Calculated properties

| Compound | Symmetry | System | Functional | Remark | Result |
|---|---|---|---|---|---|
| NiPdSi2 | - | (010)-oriented slab, approximately 12 Å thick, indexed in the ordered unit cell, with Pt on the outermost Pd sites | optB88-vdW | - | DOS near EF (about ±0.2 eV) 0.470 states/eV per atom |
| SnNbHfS6 | P3m1, trigonal | phosphorus at the sulfur position (site 5 of 6), 1 in every 24 substituted | r²SCAN | - | DOS near EF (about ±0.4 eV) 0.212 states/eV per atom |
| WC-type molybdenum monocarbide(11-20) surface | - | 7.2 Å thick layer | PBEsol | - | mean nearest-neighbor separation 2.102 Å; film thickness t from the outermost nuclear positions 5.597 Å; closest atom–atom distance 2.020 Å |
| ZrHfS2Te2 | Pm, monoclinic | 2D form, 1 layer thick | r²SCAN | doubtful: it includes the strain energy of another functional's geometry | formation energy -1.40 eV/atom |